At the EAM (force field) level, Cu<sub>2</sub>NiPt in I4/mmm, tetragonal shows a lowest optical phonon at the zone centre (negative if imaginary) of 148.1 cm⁻¹.
At the PET-MAD-S 1.6 (machine-learned potential) level, In<sub>4</sub>CuAu in P4/mmm, tetragonal shows a lowest optical phonon at the zone centre (negative if imaginary) of 57.96 cm⁻¹.
According to r2SCAN, Cs2CaCdP2 in P-4m2 has a lowest optical phonon at the zone centre (negative if imaginary) of 54.91 cm⁻¹, a mean lattice thermal conductivity at 300 K of 1.341 W/(m K), a lattice thermal conductivity across the c axis at 300 K of 1.644 W/(m K), a lattice thermal conductivity along the c axis at 300 K of 0.734 W/(m K) and a mean lattice thermal conductivity at 300 K with a single isotope of each element of 1.347 W/(m K).
According to PET-OMAD-S (machine-learned potential), ZnTi<sub>2</sub>Sb<sub>3</sub> in P-4m2, tetragonal has a lowest optical phonon at the zone centre (negative if imaginary) of 71.66 cm⁻¹.
At the PET-OMat-S (machine-learned potential) level, MoTa<sub>3</sub>O<sub>6</sub> in R3, rhombohedral shows a lowest optical phonon at the zone centre (negative if imaginary) of 122.7 cm⁻¹.
At the PET-OMat-S (machine-learned potential) level, Sn<sub>3</sub>AgAu<sub>4</sub> in Pmm2, orthorhombic (-2% uniaxial deformation along [001]) shows a lowest optical phonon at the zone centre (negative if imaginary) of 27.93 cm⁻¹.
According to PBEsol, PbHgSeTe in P3m1 (on the lattice of CdHgSeTe) (remark: doubtful: a control may not isolate what it is meant to, or may not be quite as described) has a lowest optical phonon at the zone centre (negative if imaginary) of -25.84 cm⁻¹.
At the r2SCAN level, ordered Sn<sub>0.6</sub>Si<sub>0.3</sub>Ge<sub>0.1</sub> in R3m, rhombohedral (+1% [11-20] uniaxial strain, lateral dimensions fixed) shows a lowest optical phonon at the zone centre (negative if imaginary) of 32.43 cm⁻¹.
At the r2SCAN level, CsAgAlF6 in C2 (on the lattice of RbAgAlF6) shows a lowest optical phonon at the zone centre (negative if imaginary) of -47.71 cm⁻¹.
At the r2SCAN+D3(BJ) level, GeSe<sub>2</sub> in R-3m, rhombohedral (lattice fixed to that of HfSe<sub>2</sub>) shows a lowest optical phonon at the zone centre (negative if imaginary) of 94.17 cm⁻¹.
At the BEEF-vdW level, AlGa<sub>2</sub>TlAs<sub>4</sub> in I-42m, tetragonal shows a lowest optical phonon at the zone centre (negative if imaginary) of 52.81 cm⁻¹.
According to HSE06, Al<sub>2</sub>CaSi<sub>2</sub>O<sub>8</sub> in P-3, trigonal has a lowest optical phonon at the zone centre (negative if imaginary) of 117.0 cm⁻¹.